Simulation summary

(010) alpha-SnS surface (Pnma, no. 62), 10.1 Å thick film
functional: revTPSS
ionization potential (IP): 5.14 eV
measured: SnS (Pnma): ionisation energy = 4.71 eV (single crystal, 300 K, XPS)

(11-20) InAlO3 surface (R3c, no. 161), 7.7 Å thick film
functional: revPBE+D3(BJ)
ionization potential (IP): 6.33 eV

(010) Ta2O5 surface (Cmmm, no. 65), 6.5 Å thick film
functional: HSE06@PBE
ionization potential (IP): 6.82 eV

(11-20) Al2CS surface (R3m, no. 160), 5.2 Å thick film
functional: r²SCAN
ionization potential (IP): 4.45 eV

(100) Ga2InPAs2 surface (I-4m2, no. 119), 6.1 Å thick film
functional: PBE
ionization potential (IP): 4.88 eV

(11-20) ordered Ga0.5Al0.5N surface (P3m1, no. 156), 6.3 Å thick film
functional: PBEsol
ionization potential (IP): 5.91 eV

(001) ordered Sn0.5Ge0.5O2 surface (P-421m, no. 113), 6.1 Å thick film
functional: RPBE+D3
ionization potential (IP): 7.73 eV

AlH3 (R-3c), (11-20) surface, 6.7 Å film
functional: revPBE+D3(BJ)
ionization potential (IP): 6.59 eV

CrSBr (Pmmn), sheet, 2 layers
functional: SCAN
ionization potential (IP): 6.51 eV

Zn2SSe (Pmc21), (010) surface, 20.5 Å film
functional: PBEsol
ionization potential (IP): 5.78 eV

(11-20) RbLuSe2 surface (R-3m, no. 166), 4.2 Å thick film
functional: PBE
ionization potential (IP): 5.05 eV

Sn2SSe (Pmn21), (100) surface, 8.2 Å film
functional: HSE06
ionization potential (IP): 5.46 eV

(11-20) CuPt-ordered GaP0.5As0.5 surface, 7.8 Å thick film
functional: WC
ionization potential (IP): 5.17 eV

HfZrO4 (P21/m), (010) surface, 5.4 Å film
functional: HSE06@PBE
ionization potential (IP): 6.71 eV

Hf2S3Se, sheet
functional: rev-vdW-DF2
ionization potential (IP): 6.32 eV

BiSbSeTe2 (R3m), sheet, 2 layers
functional: r²SCAN+D3(BJ)
remark: doubtful
ionization potential (IP): 5.61 eV

In3GaSe4 (Cm), sheet, 2 layers
functional: PBEsol+D3(BJ)
remark: doubtful
ionization potential (IP): 5.72 eV

(010) ordered Ga0.25Al0.75N surface (Cm, no. 8), 7.8 Å thick film
functional: HSE06@PBE
ionization potential (IP): 6.59 eV

(11-20) KNbS2 surface (P63/mmc, no. 194), 6.8 Å thick film
functional: HSE06@PBE
remark: doubtful: the step to a band edge, which was taken from another method's bands, may not hold here
ionization potential (IP): 2.50 eV

(010) Al3AsSb2 surface (Imm2, no. 44), 12.7 Å thick film
functional: PBEsol
ionization potential (IP): 4.82 eV

(100) PNbS4 surface (I-4, no. 82), 5.6 Å thick film
functional: r²SCAN
remark: doubtful: the cells may differ in a second way, such as a distortion that only some of them made, so their differences needn't come from the stated change
ionization potential (IP): 6.32 eV

(001) B1 PbTe surface, 6.4 Å thick film
functional: WC
remark: doubtful: the k-points may have missed a band edge, or a crossing of bands
ionization potential (IP): 4.63 eV
measured: PbTe (Fm-3m): ionisation energy = 5 eV (photoemission threshold)

As2Se2S, sheet
functional: PBE
ionization potential (IP): 5.60 eV

1T-SnS2, atomically thin sheet, 1-layer
functional: LDA
ionization potential (IP): 6.85 eV
measured: SnS2 (P-3m1): ionisation energy = 6.44 eV (single crystal, 300 K, slight surface contamination, possible band bending, XPS)